Relaxed structures from a DFT study of RuO4 adsorbed on Ru/Si-terminated CsCl-type RuSi(110) precovered with 14.4 Si per nm²

They can include metastable forms and reference structures, such as a clean host or a free molecule. Learned potentials proposed many of the starting structures, and made any amorphous part.

A slab (O4Ru33Si46), relaxed in rev-vdW-DF2 with the first 32 atoms held:
83
Lattice="10.1525 0 0 -3.3842 9.5719 0 0 0 25" pbc="T T F"
Ru 0.846 1.196 6
Si 3.384 1.196 6
Ru 5.922 1.196 6
Si 8.46 1.196 6
Si 0 3.59 6
Ru 2.538 3.59 6
Si 5.076 3.59 6
Ru 7.614 3.59 6
Ru -0.846 5.982 6
Si 1.692 5.982 6
Ru 4.23 5.982 6
Si 6.768 5.982 6
Si -1.692 8.375 6
Ru 0.846 8.375 6
Si 3.384 8.375 6
Ru 5.922 8.375 6
Si 0 0 8.072
Ru 2.538 0 8.072
Si 5.076 0 8.072
Ru 7.614 0 8.072
Ru -0.846 2.393 8.072
Si 1.692 2.393 8.072
Ru 4.23 2.393 8.072
Si 6.768 2.393 8.072
Si -1.692 4.786 8.072
Ru 0.846 4.786 8.072
Si 3.384 4.786 8.072
Ru 5.922 4.786 8.072
Ru -2.538 7.179 8.072
Si 0 7.179 8.072
Ru 2.538 7.179 8.072
Si 5.076 7.179 8.072
Ru 0.85 1.184 10.141
Si 3.392 1.201 10.123
Ru 5.901 1.21 10.12
Si 8.446 1.186 10.112
Ru 2.509 3.574 10.121
Si 5.083 3.618 10.139
Ru 7.589 3.623 10.139
Si 3.389 8.359 10.116
Ru 5.939 8.372 10.131
Si -0.023 3.558 10.165
Ru -0.855 5.983 10.186
Si 1.686 5.957 10.182
Ru 4.225 5.988 10.197
Si 6.781 6.002 10.198
Ru 0.885 8.337 10.17
Si -1.669 8.392 10.167
Si 5.102 0.012 12.127
Si 6.715 2.45 12.138
Si 3.281 4.686 12.092
Si 0.033 7.156 12.133
Si 0.049 0.013 12.231
Ru 2.604 0.091 12.199
Si 1.718 2.336 12.2
Ru 9.173 2.275 12.16
Ru 4.271 2.475 12.184
Si 8.461 4.71 12.212
Si 5.192 7.325 12.212
Ru 4.165 9.494 12.157
Ru 0.782 4.63 12.253
Ru 5.95 4.854 12.335
Ru -2.491 7.293 12.302
Ru 2.499 7.082 12.396
Si 4.242 5.905 13.872
Si 7.729 1.501 14.228
Si -0.767 8.21 14.306
Si 3.036 8.892 14.265
Si 4.173 0.404 14.388
Si -0.118 1.167 14.411
Si 0.976 3.216 14.431
Si 7.403 5.682 14.38
Si 3.865 2.704 14.521
Si 6.511 3.543 14.546
Si -0.472 4.987 14.457
Si 1.181 6.695 14.462
Si 7.046 8.213 14.614
O 2.485 3.365 15.274
O 5.08 3.408 15.488
Si 4.79 7.559 15.452
Ru 3.551 5.206 15.86
O 1.887 6.284 15.891
O 4.612 6.682 16.805

A slab (O4Ru33Si46, net moment 0.1 μB), relaxed in rev-vdW-DF2 with the first 32 atoms held:
83
Lattice="10.1525 0 0 -3.3842 9.5719 0 0 0 25" pbc="T T F"
Ru 0.846 1.196 6
Si 3.384 1.196 6
Ru 5.922 1.196 6
Si 8.46 1.196 6
Si 0 3.59 6
Ru 2.538 3.59 6
Si 5.076 3.59 6
Ru 7.614 3.59 6
Ru -0.846 5.982 6
Si 1.692 5.982 6
Ru 4.23 5.982 6
Si 6.768 5.982 6
Si -1.692 8.375 6
Ru 0.846 8.375 6
Si 3.384 8.375 6
Ru 5.922 8.375 6
Si 0 0 8.072
Ru 2.538 0 8.072
Si 5.076 0 8.072
Ru 7.614 0 8.072
Ru -0.846 2.393 8.072
Si 1.692 2.393 8.072
Ru 4.23 2.393 8.072
Si 6.768 2.393 8.072
Si -1.692 4.786 8.072
Ru 0.846 4.786 8.072
Si 3.384 4.786 8.072
Ru 5.922 4.786 8.072
Ru -2.538 7.179 8.072
Si 0 7.179 8.072
Ru 2.538 7.179 8.072
Si 5.076 7.179 8.072
Ru 0.833 1.204 10.141
Si 3.411 1.239 10.148
Ru 5.911 1.182 10.145
Ru 2.527 3.602 10.132
Si 5.094 3.62 10.138
Ru 7.623 3.572 10.108
Ru 4.224 5.996 10.137
Si 6.794 6.012 10.124
Ru 0.841 8.359 10.12
Si 8.441 1.156 10.151
Si -0.028 3.543 10.181
Si 1.654 5.939 10.183
Ru -0.882 5.999 10.196
Si 3.351 8.325 10.156
Si -1.675 8.405 10.186
Ru 5.974 8.355 10.168
Ru 6.02 4.87 12.121
Si -0.003 0.017 12.213
Ru 2.616 0.1 12.161
Ru 9.158 2.247 12.225
Si 1.698 2.37 12.178
Si 6.746 2.386 12.157
Ru 4.282 2.555 12.217
Si 8.459 4.732 12.206
Si 3.407 4.84 12.219
Ru 2.391 7.061 12.221
Si 5.127 7.123 12.199
Si -0.04 7.228 12.182
Ru 4.17 9.383 12.19
Si 1.718 9.553 12.183
Ru 0.746 4.609 12.251
Ru -2.485 7.316 12.473
Si 6.527 0.54 14.42
Si 4.322 1.284 14.372
Si -0.036 1.495 14.428
Si 6.154 4.12 14.399
Si 1.128 7.103 14.448
Si 4.361 8.187 14.396
Si 7.913 2.424 14.498
Si 1.397 3.362 14.53
Si 3.83 3.629 14.522
Si -0.109 5.109 14.536
Si 3.279 6.173 14.547
Si -0.359 9.01 14.526
Si -2.137 6.235 14.619
Si -2.707 8.714 14.651
O 5.791 8.307 15.319
O 6.682 5.439 15.37
O -2.261 7.418 15.914
Ru 6.08 6.874 16.783
O 5.384 6.714 18.275

A slab (Ru32Si46), relaxed in rev-vdW-DF2 with the first 32 atoms held:
78
Lattice="10.1525 0 0 -3.3842 9.5719 0 0 0 25" pbc="T T F"
Ru 0.846 1.196 6
Si 3.384 1.196 6
Ru 5.922 1.196 6
Si 8.46 1.196 6
Si 0 3.59 6
Ru 2.538 3.59 6
Si 5.076 3.59 6
Ru 7.614 3.59 6
Ru -0.846 5.982 6
Si 1.692 5.982 6
Ru 4.23 5.982 6
Si 6.768 5.982 6
Si -1.692 8.375 6
Ru 0.846 8.375 6
Si 3.384 8.375 6
Ru 5.922 8.375 6
Si 0 0 8.072
Ru 2.538 0 8.072
Si 5.076 0 8.072
Ru 7.614 0 8.072
Ru -0.846 2.393 8.072
Si 1.692 2.393 8.072
Ru 4.23 2.393 8.072
Si 6.768 2.393 8.072
Si -1.692 4.786 8.072
Ru 0.846 4.786 8.072
Si 3.384 4.786 8.072
Ru 5.922 4.786 8.072
Ru -2.538 7.179 8.072
Si 0 7.179 8.072
Ru 2.538 7.179 8.072
Si 5.076 7.179 8.072
Ru 0.85 1.192 10.127
Si 3.399 1.215 10.119
Ru 5.902 1.206 10.116
Si 8.455 1.174 10.118
Ru 2.536 3.58 10.123
Si 5.075 3.613 10.131
Ru 7.58 3.632 10.138
Si 3.373 8.341 10.143
Ru 5.931 8.371 10.126
Si -0.013 3.557 10.161
Ru -0.851 5.987 10.178
Si 1.684 5.963 10.193
Ru 4.227 5.979 10.179
Si 6.781 6.013 10.178
Ru 0.861 8.349 10.17
Si -1.683 8.388 10.156
Ru 9.185 2.283 12.149
Si 6.745 2.425 12.089
Ru 4.182 9.498 12.143
Ru 2.579 0.095 12.182
Si 1.703 2.344 12.18
Ru 4.291 2.464 12.212
Ru 0.801 4.638 12.213
Si -1.66 4.717 12.197
Si 3.33 4.72 12.167
Si 0.019 7.142 12.21
Si 5.108 7.261 12.244
Si 1.721 9.558 12.153
Ru 5.936 4.901 12.306
Ru 2.521 7.079 12.346
Ru -2.51 7.273 12.262
Si -3.361 9.563 12.264
Si 7.649 1.524 14.189
Si 4.127 5.871 14.155
Si 4.08 0.747 14.265
Si 7.417 5.527 14.34
Si -0.896 8.342 14.261
Si 2.994 8.864 14.292
Si -0.194 1.163 14.423
Si 6.089 3.43 14.371
Si 1.129 3.151 14.45
Si 3.673 3.281 14.486
Si -0.295 5.01 14.463
Si 1.093 6.95 14.5
Si 6.892 7.985 14.583
Si 4.681 7.588 15.768
